Calculations on the H-decorated V_O near the interface between the (100) face of orthorhombic Hf0.5Zr0.5O2 and amorphous SiO2 (5.7 Å into the amorphous SiO2 from interface 1) with HSE06 (remark: one site in one model; a metastable level; the passivant doesn't stay bonded at the defect; its depth differs with its charge; this method missed its lab check) yield an E_t − E_V (+2/+1, o-Hf0.5Zr0.5O2) of 1.03 eV.